DFT results

Crystal  Space group  System  Method  Result
Rh4SiP  R-3m  -  r²SCAN  spectral extent of optical hyperbolicity 0.00 eV; mean ε2 over 800–2500 nm (interband only, no Drude term) 20
C10H10Cl2N2O4  P2_1/c  -  HSE06  calculated minimum direct band gap 4.34 eV; calculated SOC-corrected band gap 4.18 eV
C8H6Br2Cu2N4  P2_1/c  -  r2SCAN+rVV10  density of states effective mass of holes 11 m_e; effective density of states in the valence band at 300 K 9.4e+20 cm⁻³; E(VB) − E(VB−1) 0.00 eV
Ta14NbRh  Cmmm  -  r²SCAN  product of resistivity and electron mean free path along the least favourable axis 13.6 ×10⁻¹⁶ Ω m²
CaGa2Te4 (calcium gallium telluride)  I422  -  r2SCAN+rVV10  CBM effective mass 0.21 m_e
PdGeSeS2  C2/m  -  r2SCAN+rVV10  bulk modulus K 28 GPa
AgMgSn2Se4 (silver magnesium tin selenide)  P2/m  tin-119 Mössbauer spectra  r²SCAN  mean IS (vs. CaSnO3 or SnO2) 3.43 mm/s
CuMgMn3O8  C2/m  -  r2SCAN+U shifted to the HSE06 gap  refractive index (589 nm, nearly ⊥ ab plane) 2.02; refractive index at 589 nm for light polarized along b 2.38; index of refraction at 589 nm along a principal axis tilted 3° from a 2.41